{"formula": "(001)-oriented NO₂ surface", "sg": "Pnma", "xc": "r2SCAN+rVV10", "surface formation energy [J/m2]": 0.15}
{"formula": "(011̄5)-oriented Y₃Rh₂Sb₃ surface", "sg": "R3̄m", "xc": "r2SCAN", "surface formation energy [J/m2]": 1.06}